thallium lead triiodide (Pm-3m) was studied in PBE, where its electron effective mass equals 0.17 m_e.